Q: What does r2SCAN+SOC give for a neutral Zn vacancy (site 2 of 2) in NbPt12Zn3 (space group P4/mmm) (32-atom cell, from the pure elements) (remark: doubtful: it includes the strain energy of another functional's geometry)?
A: The formation energy is 2.2 eV.